{"formula": "BaFeRhP2", "sg": "I-4m2", "case": "neutral Ba vacancy, 25-atom cell", "xc": "DFT-PBEsol", "density of states within about 0.4 eV of the Fermi level [states/eV per atom]": 0.400}
{"formula": "YRh2GaSi", "sg": "P4/nmm, tetragonal", "case": "neutral Ga interstitial (Ga_i), 30-atom cell", "xc": "r2SCAN+SOC", "density of states within about 0.4 eV of the Fermi level [states/eV per atom]": 0.380}
{"formula": "L12 TiRh3", "case": "substitutional Au impurity at the Rh site (AuRh), 1 in 24", "xc": "DFT-r2SCAN", "density of states within about 0.4 eV of the Fermi level [states/eV per atom]": 0.795}
{"formula": "WAs2", "sg": "C2/m, monoclinic", "case": "substitutional Pt impurity at the W site (PtW), 8.33% Pt", "xc": "DFT-HSE06", "remark": "doubtful: the cell isn't fully relaxed", "density of states within about 0.4 eV of the Fermi level [states/eV per atom]": 0.270}
{"formula": "RhCo6Ni2Al3", "sg": "Fmmm, orthorhombic", "case": "neutral N in an interstitial position (N_i), 36-atom cell", "xc": "r2SCAN+rVV10", "density of states within about 0.4 eV of the Fermi level [states/eV per atom]": 0.713, "spin polarisation near the Fermi level [%]": -52.63, "net spin moment of the cell [μB]": 33.55, "largest spin moment on one atom [μB]": 1.930}
{"formula": "CrCo5As", "sg": "P4/mmm, tetragonal", "xc": "DFT-PBEsol", "density of states within about 0.4 eV of the Fermi level [states/eV per atom]": 1.040, "spin polarisation near the Fermi level [%]": -18.62, "largest spin moment on one atom [μB]": 0.697}
{"formula": "AlNbCN", "sg": "P3m1, trigonal", "case": "substitutional Hf impurity at the Nb site (HfNb) (next to 1 C and 4 N), 1 in 12", "xc": "r2SCAN+rVV10", "density of states within about 0.4 eV of the Fermi level [states/eV per atom]": 0.166}
{"formula": "Ca5Sn3H", "sg": "Fmmm, orthorhombic", "xc": "DFT-r2SCAN", "density of states within about 0.4 eV of the Fermi level [states/eV per atom]": 0.451}
{"formula": "Sr2Pt3PdAl4", "sg": "P-4m2", "xc": "TASK", "density of states within about 0.4 eV of the Fermi level [states/eV per atom]": 0.410}
{"formula": "PdCoGe", "sg": "P-62m, hexagonal", "case": "neutral Ge vacancy (VGe) (next to 3 Co, 2 Ge and 6 Pd), 27-atom cell", "xc": "HISS", "remark": "not the ground state", "density of states within about 0.4 eV of the Fermi level [states/eV per atom]": 0.222, "spin polarisation near the Fermi level [%]": -17.02, "largest spin moment on one atom [μB]": 1.997}
{"formula": "Zn2SbNi3O8", "sg": "R-3m, rhombohedral", "xc": "OFR2", "remark": "not the ground state", "density of states within about 0.4 eV of the Fermi level [states/eV per atom]": 0.206, "spin polarisation near the Fermi level [%]": 95.85, "largest spin moment on one atom [μB]": 1.339}
{"formula": "MnNiN2", "sg": "I-42d, tetragonal", "xc": "DFT-PBEsol", "density of states within about 0.4 eV of the Fermi level [states/eV per atom]": 0.691}